DFT results

model native oxide of Mo: a-MoO3, 4.1 OH nm⁻², H2 adsorbed on a full inhibitor layer of bis(dimethylamino)dimethylsilane (bound by SiMe2(NMe2)2 + H* → SiC4H12N* + C2H7N; 2.0 per nm²), in-plane cell area 1.46 nm², pressure of the gas 10 Pa by transition-state theory on rev-vdW-DF2//r²SCAN+rVV10 (remark: r2SCAN+rVV10 missed its lab check on layers' densities and losses; one patch of a glass that a learned potential made) => log10 of the equilibrium fractional coverage by the intact molecule, ignoring reactions (250 °C) -7.6
bare Ru(0001), bis(ethylcyclopentadienyl)ruthenium adsorbed on a full inhibitor layer of CF3C2H4SH (bound by CF3C2H4SH → C3H4SF3* + ½ H2; 5.7 per nm²), less one molecule per cell,, 1.57 nm² cell, gas at 10 Pa by transition-state theory on r²SCAN+rVV10 (remark: not checked against measurements; the reference layer relaxed to a lower form; with estimated vibrations) => log10 of the equilibrium fractional coverage by the intact molecule, ignoring reactions (250 °C) -7.6
amorphous Al2O3 with 7.2×10¹⁴ OH/cm², trimethylindium adsorbed on a full inhibitor layer of aniline (bound by aniline + OH* → C6H6N* + H2O; 4.5 per nm²), less one molecule per cell,, in-plane cell area 1.11 nm², pressure of the gas 10 Pa by transition-state theory on r²SCAN+rVV10 (remark: not checked against measurements; one patch of a glass that a learned potential made; the slab has a lower form; with estimated vibrations) => log10 of the equilibrium fractional coverage by the intact molecule, ignoring reactions (250 °C) -5.1
amorphous HfO2 with 6.7×10¹⁴ OH/cm², trimethylgallium adsorbed on a full inhibitor layer of butanethiol (bound by BuSH + OH* → C4H9S* + H2O; 3.3 per nm²), in-plane cell area 1.19 nm², pressure of the gas 10 Pa by transition-state theory on ωB97M-V//r²SCAN+rVV10 (remark: not checked against measurements; one patch of a glass that a learned potential made; with estimated vibrations) => log10 of the equilibrium fractional coverage by the intact molecule, ignoring reactions (250 °C) -6.4
clean (110) facet of W, MoCl5 adsorbed on a full inhibitor layer of CF3C2H4SH (bound by CF3C2H4SH → C3H4SF3* + ½ H2; 6.1 per nm²), less one molecule per cell,, in-plane cell area 1.48 nm², pressure of the gas 10 Pa by transition-state theory on rev-vdW-DF2//r²SCAN+rVV10 (remark: not checked against measurements; it binds more strongly between the inhibitors; the reference layer relaxed to a lower form; with estimated vibrations) => log10 of the equilibrium fractional coverage by the intact molecule, ignoring reactions (400 °C) -10.7
clean (111) facet of Cu, (2,4-dimethylpentadienyl)(ethylcyclopentadienyl)ruthenium adsorbed on a full inhibitor layer of acetylacetone (enol) (bound by Hacac → C5H7O2* + ½ H2; 2.7 per nm²), in-plane cell area 1.48 nm², pressure of the gas 10 Pa by transition-state theory on rev-vdW-DF2//r²SCAN+rVV10 (remark: not checked against measurements; with estimated vibrations) => log10 of the equilibrium fractional coverage by the intact molecule, ignoring reactions (250 °C) -10.4
amorphous SiO2 with 4.1 OH per nm², trimethylgallium adsorbed on a full inhibitor layer of (dimethylamino)trimethylsilane (bound by SiMe3(NMe2) + H* → SiC3H9* + C2H7N; 2.8 per nm²), less one molecule per cell,, 1.45 nm² cell, gas at 10 Pa by transition-state theory on ωB97M-V//r²SCAN+rVV10 (remark: not checked against measurements; one patch of a glass that a learned potential made; the slab has a lower form; with estimated vibrations) => log10 of the equilibrium fractional coverage by the intact molecule, ignoring reactions (250 °C) -8.7
TiN(111), with a full layer of O in the places of the next N, and H on one O in three, carrying the product of O-H* + MoO2Br2 → O-MoO2Br* + HBr, H2 adsorbed, 0.93 nm² cell, gas at 10 Pa by transition-state theory on r²SCAN+rVV10 (remark: not checked against measurements; the reference surface relaxed to a lower form) => log10 of the equilibrium fractional coverage by the intact molecule, ignoring reactions (250 °C) -7.0